Computed values

When SrAgPdF6 (P-31c) is calculated with DFT-r2SCAN (remark: has imaginary modes; without LO-TO splitting), the highest Γ-point phonon frequency is 436 1/cm.
When anti-Th3P4-type Pr4Bi3 is calculated with r2SCAN+rVV10 (remark: without LO-TO splitting), the highest Γ-point phonon frequency is 125 1/cm.
When Sr3P4 (Fdd2) is calculated with r2SCAN+rVV10 (remark: without LO-TO splitting), the highest Γ-point phonon frequency is 407 1/cm.
We ran r2SCAN+U on SrFeN3 (Cmcm) (remark: has imaginary modes; without LO-TO splitting) and found that its highest Γ-point phonon frequency is 1627 1/cm.
We ran r2SCAN+rVV10 on Ba5Bi2OSe (P4/mmm) (remark: has imaginary modes; without LO-TO splitting) and found that its highest Γ-point phonon frequency is 228 1/cm.
When orthorhombic TbCrO3 is calculated with r2SCAN+U (remark: without LO-TO splitting), the highest Γ-point phonon frequency is 709 1/cm.
When YMgAg (P-62m) is calculated with DFT-r2SCAN (remark: without LO-TO splitting), the highest Γ-point phonon frequency is 253 1/cm.
We ran r2SCAN+rVV10 on γ-GaSe (R3m) (remark: without LO-TO splitting) and found that its highest Γ-point phonon frequency is 309 1/cm. Measurements on it find a highest zone-centre phonon of 307.4 cm⁻¹ (γ, single crystal, 298 K, A1 mode, Raman scattering).
We ran r2SCAN+rVV10 on BiN2F3 (P21/m) (remark: without LO-TO splitting) and found that its highest Γ-point phonon frequency is 2405 1/cm.
We ran r2SCAN+rVV10 on BiTeSe3 (P21/m) (remark: has imaginary modes; without LO-TO splitting) and found that its highest Γ-point phonon frequency is 240 1/cm.
We ran r2SCAN+rVV10 on Au(AsF6)2 (P-1) (remark: without LO-TO splitting) and found that its highest Γ-point phonon frequency is 763 1/cm.
When TiBr3 (P-1) is calculated with r2SCAN+U+rVV10 (remark: without LO-TO splitting), the highest Γ-point phonon frequency is 297 1/cm.
We ran DFT-r2SCAN on Y3FeAlS7 (P6_3) (remark: without LO-TO splitting) and found that its highest Γ-point phonon frequency is 484 1/cm.
We ran DFT-r2SCAN on kieserite-type ZnSeO4·H2O (remark: without LO-TO splitting) and found that its highest Γ-point phonon frequency is 3294 1/cm.
We ran DFT-r2SCAN on CaSnO2S (P4mm) (remark: without LO-TO splitting) and found that its highest Γ-point phonon frequency is 610 1/cm.
When Hf2ZrC2 (R-3m) is calculated with DFT-r2SCAN (remark: without LO-TO splitting), the highest Γ-point phonon frequency is 576 1/cm.